DFT results

crystal	symmetry	case	method	result
chalcopyrite silver aluminum sulfide	-	-1.2% biaxial strain in the (110) plane	PET-OMat-S (machine-learned potential)	energy relative to the unstrained cell 1.963 meV/atom; mean in-plane stress, positive in tension -1.227 GPa
GeSb2Te4	R3m	+2% biaxial strain in the (0001) plane, other dimensions held	rVV10	energy relative to the unstrained cell 6.750 meV/atom; mean in-plane stress, positive in tension 1.555 GPa
In<sub>2</sub>GeTe	I-42d	+1.6% biaxial strain in the (001) plane, other dimensions held	PET-MAD-S 1.6 (machine-learned potential)	energy relative to the unstrained cell 4.798 meV/atom; mean in-plane stress, positive in tension 1.435 GPa
Hf<sub>2</sub>CSn MAX phase	-	+6.75% shear strain between [1-100] and [0001]	PET-OMat-S (machine-learned potential)	energy relative to the unstrained cell 23.42 meV/atom; shear stress 6.216 GPa
CaMg<sub>2</sub>BN<sub>3</sub>	P6<sub>3</sub>/mmc	-1.5% biaxial strain in the (0001) plane, other dimensions held	DFT (r2SCAN)	energy relative to the unstrained cell 4.222 meV/atom; mean in-plane stress, positive in tension -3.270 GPa
barium zirconium lead oxide (Ba<sub>3</sub>Zr<sub>2</sub>PbO<sub>9</sub>)	P-3m1	-0.75% biaxial strain in the (0001) plane	MACE-MPA-0 (machine-learned potential)	energy relative to the unstrained cell 1.339 meV/atom; mean in-plane stress, positive in tension -1.831 GPa
OsRuFe2P8	C2/m	+2% uniaxial strain along [001]	SevenNet-0+D3(BJ) (machine-learned potential)	energy relative to the unstrained cell 3.620 meV/atom; uniaxial stress, positive in tension 4.623 GPa
CaIn<sub>2</sub>O<sub>4</sub> (calcium indate)	Cmcm	+0.5% biaxial strain in the (100) plane	SevenNet-l3i5+D3(BJ) (machine-learned potential)	energy relative to the unstrained cell 0.569 meV/atom; mean in-plane stress, positive in tension 1.406 GPa